HSE06-D3(BJ)//r²SCAN+rVV10 predicts that the reaction [C5H9O2]* + Mo(CO)6 → [C5H9O2]Mo(CO)5* + CO at a full inhibitor layer of pivalic acid (bound by tBuCOOH + NH2* → C5H9O2* + NH3; 3.4 per nm²) on amorphous Si3N4 with 4.3 NH2 and 4.3 NH per nm² (1.16 nm² cell) (remark: not checked against measurements; from a constrained structure, not a true saddle; its edge-sharing tetrahedra may be unusually reactive; one patch of a glass that a learned potential made; the slab has a lower form) has a transition-state energy relative to the separated reactants of 1.44 eV and a barrier height measured from the adsorbed state of 1.83 eV. ωB97M-V//r²SCAN+rVV10 gives the reaction O-H* + Ru(dmpd)2 → O-Ru(dmpd)* + Hdmpd (Ru(dmpd)2 = bis(2,4-dimethylpentadienyl)ruthenium) at a full inhibitor layer of bis(dimethylamino)dimethylsilane (bound by SiMe2(NMe2)2 + H* → SiC4H12N* + C2H7N; 2.1 per nm²), less one molecule per cell, on amorphous SiO2 with 4.1 OH per 100 Å² of surface (1.45 nm² surface unit cell) (remark: not checked against measurements; one patch of a glass that a learned potential made; the reference layer relaxed to a lower form; the slab has a lower form) a transition-state energy relative to the separated reactants of 0.51 eV, a barrier height measured from the adsorbed state of 1.40 eV, a ΔE‡ shift of the TS level by the inhibitor (inhibited − uninhibited, best site on each) of 0.38 eV, a ΔE_rxn (separated reactants → adsorbed products) of -0.57 eV and a reaction energy from the separated reactants to the separated products of 0.99 eV. optB88-vdW//r²SCAN+rVV10 gives the reaction Ru(EtCp)2 → C14H17Ru* + H* (by C-H scission; Ru(EtCp)2 = bis(ethylcyclopentadienyl)ruthenium) at a full inhibitor layer of 3-hexyne (bound by hexyne → C6H9* + ½ H2; 3.4 per nm²) on bare W(110) (1.48 nm² cell) (remark: not checked against measurements; an unconfirmed saddle) a transition-state energy relative to the separated reactants of 1.28 eV, a barrier height measured from the adsorbed state of 2.24 eV and a ΔE‡ shift of the TS level by the inhibitor (inhibited − uninhibited, best site on each) of 4.40 eV. optB88-vdW//r²SCAN+rVV10 gives the reaction Ru(dmbd)(CO)3 → Ru(dmbd)(CO)2* + CO* (Ru(dmbd)(CO)3 = tricarbonyl(2,3-dimethylbutadiene)ruthenium) at a full inhibitor layer of butylphosphonic acid (bound by BuPO3H2 → PC4H10O3* + ½ H2; 5.7 per nm²), less one molecule per cell, on clean Ru(0001) surface (1.57 nm² surface unit cell) (remark: not checked against measurements; the reference layer relaxed to a lower form; the top may be a constrained point on the way into the layer) a transition-state energy relative to the separated reactants of 2.38 eV. ωB97M-V//r²SCAN+rVV10 gives the reaction O-H* + HfCp(NMe2)3 → O-Hf(C5H5)(NMe2)2* + HNMe2 (HfCp(NMe2)3 = (cyclopentadienyl)tris(dimethylamido)hafnium) at a full inhibitor layer of ethanethiol (bound by EtSH + OH* → C2H5S* + H2O; 3.3 per nm²), less one molecule per cell, on amorphous HfO2 with 6.7 OH per 100 Å² of surface (1.19 nm² surface unit cell) (remark: not checked against measurements; a lower path may exist; one patch of a glass that a learned potential made) a transition-state energy relative to the separated reactants of 0.02 eV, a barrier height measured from the adsorbed state of 1.42 eV and a ΔE‡ shift of the TS level by the inhibitor (inhibited − uninhibited, best site on each) of 1.83 eV. optB88-vdW//r²SCAN+rVV10 predicts that the reaction [C4H10O3P]* + Mo(PhEt)2 → [C4H10O3P]Mo(PhEt)* + PhEt (Mo(PhEt)2 = bis(ethylbenzene)molybdenum) at a full inhibitor layer of butylphosphonic acid (bound by BuPO3H2 → PC4H10O3* + ½ H2; 5.6 per nm²) on bare TiN(100) (1.78 nm² cell) (remark: not checked against measurements; from a constrained structure, not a true saddle) has a transition-state energy relative to the separated reactants of 8.01 eV and a barrier height measured from the adsorbed state of 8.74 eV. optB88-vdW//r²SCAN+rVV10 gives the reaction [CHO2]* + Mo(CO)6 → [CHO2]Mo(CO)5* + CO at a full inhibitor layer of HCOOH (bound by HCOOH + OH* → CHO2* + H2O; 4.5 per nm²) on amorphous Al2O3 with 7.2 OH per nm² (1.11 nm² cell) (remark: not checked against measurements; one patch of a glass that a learned potential made; the slab has a lower form) a transition-state energy relative to the separated reactants of 0.55 eV, a barrier height measured from the adsorbed state of 1.30 eV, a ΔE_rxn (separated reactants → adsorbed products) of -0.02 eV and a reaction energy from the separated reactants to the separated products of 0.13 eV.